First-principles data

compound & symmetry & method & result \\
\hline
KO5PdRbTe & P2_1/m, monoclinic & r2SCAN & enthalpy of formation -1.33 eV atom⁻¹ \\
Na16B8O21 & P1 & HSE06 & mean atomic volume 11.5 Å³/atom \\
Al8C7Zr & R-3m, rhombohedral & r2SCAN+rVV10 & calculated energy band gap 0.00 eV \\
SrCaHf2O6 & Pmn21 & r2SCAN+rVV10 & net magnetic moment μ 0.00 μB per atom \\